First-principles data

Formula; Space group; Functional; Result
CuRb₂P; Cmcm, no. 63; r2SCAN+SOC; "valence spin splitting 0.00 meV; valence spin splitting coefficient α 0.00 eV Å; conduction spin splitting 0.00 meV; conduction spin splitting coefficient α 0.00 eV Å"
monoclinic copper germanium sulfide; -; r2SCAN+SOC; "valence spin splitting 5 meV; valence spin splitting coefficient α 0.14 eV Å; conduction spin splitting 1 meV; conduction spin splitting coefficient α 0.11 eV Å"
Al₂Mg₃Se₆; R3, no. 146; r2SCAN+SOC; "valence spin splitting 21 meV; conduction spin splitting 0.00 meV"
Ag₂CeBa₂S₅; C2/m, no. 12; r2SCAN+SOC; "valence spin splitting 0.00 meV; valence spin splitting coefficient α 0.00 eV Å; conduction spin splitting 0.00 meV; conduction spin splitting coefficient α 0.00 eV Å"
elpasolite Cs2NaLaBr6; Fm-3m; r2SCAN+SOC; "valence spin splitting 0.00 meV; valence spin splitting coefficient α 0.00 eV Å; conduction spin splitting 0.00 meV; conduction spin splitting coefficient α 0.00 eV Å"
ThCN; C2/m, no. 12; r2SCAN+SOC; "valence spin splitting 0.00 meV; valence spin splitting coefficient α 0.00 eV Å; conduction spin splitting 0.00 meV; conduction spin splitting coefficient α 0.00 eV Å"
BaZnOTe; P63mc; r2SCAN+SOC; "valence spin splitting 0.00 meV; conduction spin splitting 6 meV; conduction spin splitting coefficient α 0.37 eV Å"
KHC₄O₄Cl₂; P1, no. 1; r2SCAN+SOC; "valence spin splitting 0.00 meV; conduction spin splitting 0.00 meV"
AlPbTlF₆; Imma, no. 74; r2SCAN+SOC; "valence spin splitting 0.00 meV; valence spin splitting coefficient α 0.00 eV Å; conduction spin splitting 0.00 meV; conduction spin splitting coefficient α 0.00 eV Å"
AgSbS₂ (silver antimony sulfide); Pnma, no. 62; r2SCAN+SOC; "valence spin splitting 0.00 meV; valence spin splitting coefficient α 0.00 eV Å; conduction spin splitting 0.00 meV; conduction spin splitting coefficient α 0.00 eV Å"
SnGaCl₃; R3̄, no. 148; r2SCAN+SOC; "valence spin splitting 0.00 meV; valence spin splitting coefficient α 0.00 eV Å; conduction spin splitting 0.00 meV; conduction spin splitting coefficient α 0.00 eV Å"
ZrSc₂Cs₂Se₆; C2/m, no. 12; r2SCAN+SOC; "valence spin splitting 0.00 meV; valence spin splitting coefficient α 0.00 eV Å; conduction spin splitting 0.00 meV; conduction spin splitting coefficient α 0.00 eV Å"
MoO(P2O7); Pnma; r2SCAN+SOC; "valence spin splitting 0.00 meV; valence spin splitting coefficient α 0.00 eV Å; conduction spin splitting 0.00 meV; conduction spin splitting coefficient α 0.00 eV Å"
C18H17NO3S; P-1; r2SCAN+SOC; "valence spin splitting 0.00 meV; valence spin splitting coefficient α 0.00 eV Å; conduction spin splitting 0.00 meV; conduction spin splitting coefficient α 0.00 eV Å"
Ra₄TeSe₃; Pmmm, no. 47; r2SCAN+SOC; "valence spin splitting 0.00 meV; valence spin splitting coefficient α 0.00 eV Å; conduction spin splitting 0.00 meV; conduction spin splitting coefficient α 0.00 eV Å"
CaSbF₅; Pbcm, no. 57; r2SCAN+SOC; "valence spin splitting 0.00 meV; valence spin splitting coefficient α 0.00 eV Å; conduction spin splitting 0.00 meV; conduction spin splitting coefficient α 0.00 eV Å"
BiCd₂O₆As; Cmc2₁, no. 36; r2SCAN+SOC; "valence spin splitting 13 meV; valence spin splitting coefficient α 0.15 eV Å; conduction spin splitting 0.00 meV; conduction spin splitting coefficient α 0.09 eV Å"
C₈H₁₄N₄S; P1̄, no. 2; r2SCAN+SOC; "valence spin splitting 0.00 meV; valence spin splitting coefficient α 0.00 eV Å; conduction spin splitting 0.00 meV; conduction spin splitting coefficient α 0.00 eV Å"
BaRbAsS₄; P2₁/m, no. 11; r2SCAN+SOC; "valence spin splitting 0.00 meV; valence spin splitting coefficient α 0.00 eV Å; conduction spin splitting 0.00 meV; conduction spin splitting coefficient α 0.00 eV Å"
Cd₃NaKO₄; Cm, no. 8; r2SCAN+SOC; "valence spin splitting 0.00 meV; valence spin splitting coefficient α 0.08 eV Å; conduction spin splitting 0.00 meV"
Mg₂PbCl₆; P3̄1m, no. 162; r2SCAN+SOC; "valence spin splitting 0.00 meV; valence spin splitting coefficient α 0.00 eV Å; conduction spin splitting 0.00 meV; conduction spin splitting coefficient α 0.00 eV Å"
anti-B-sesquioxide-type magnesium nitride; -; r2SCAN+SOC; "valence spin splitting 0.00 meV; valence spin splitting coefficient α 0.00 eV Å; conduction spin splitting 0.00 meV; conduction spin splitting coefficient α 0.00 eV Å"
In₂P₂O₇; P2₁/c, no. 14; r2SCAN+SOC; "valence spin splitting 0.00 meV; valence spin splitting coefficient α 0.00 eV Å; conduction spin splitting 0.00 meV; conduction spin splitting coefficient α 0.00 eV Å"
VKRb₂S₄; Pmmn, no. 59; r2SCAN+SOC; "valence spin splitting 0.00 meV; valence spin splitting coefficient α 0.00 eV Å; conduction spin splitting 0.00 meV; conduction spin splitting coefficient α 0.00 eV Å"